Computed values

BaAu₂Al₃ in Cmcm | DFT (r2SCAN) | magnitude of e²qQ/h at the Au site: 81.9 MHz | max. NQR freq. (Au): 42.0 MHz
BABF (BaAl(BO₃)F₂) in P6̄2c, Eu_{Ba} center, growth conditions most conducive to defect formation | r2SCAN with HSE06 band edges (remark: further charges may be stable) | E_form (E_F at midgap): 0.50 eV
Tl2VCl6 in I4/mmm | r2SCAN+U+rVV10 | in-plane (ab) hole effective mass: 2.8 m0 | hole effective mass along [001]: 6.6 m0
YAlIrO6 in P-31c | DFT (r2SCAN) | Ir-site μ_spin magnitude (incl. SOC): 1.04 μ_B | O-site μ_spin magnitude (incl. SOC): 0.15 μ_B
CrO(SeO₄) in P1̄ | r2SCAN shifted to the HSE06 gap | index of refraction at 589 nm: 1.54
Nb2CoIr5 in Amm2 | r2SCAN with spin–orbit coupling | orbital contribution to the Co magnetic moment with spins oriented along the c axis: 0.050 μ_B | orbital moment μ_L of Co for b-axis magnetisation: 0.040 μ_B
LaYTe₃ in Cmcm, Laᵢ center, growth conditions most conducive to defect formation | r2SCAN+rVV10 with HSE06 band edges (remark: further charges may be stable) | E_form (E_F at midgap): 1.57 eV
IrAu₂Zn₈ in Immm, 193Ir Mössbauer parameters | DFT (r2SCAN) | QS(Ir): -1.07 mm/s | principal component of the electric field gradient at the iridium site: -6.64 ×10²¹ V/m² | η_Q(Ir): 0.52